Computed values

formula, space group, method, average DOS within approximately ±0.4 eV of the Fermi level [states/eV per atom]
Ir-Ag-Cu-Al compound IrAgCuAl₉, P4mm, LDA, 0.337